Computed values

Calculations on La2O6TiV (P2_1/c) with r²SCAN+U with independent particles and r²SCAN+U's gap, at long wavelengths yield a long-wavelength birefringence in the independent-particle approximation of 0.026 and a static refractive index in the independent-particle approximation of 2.72.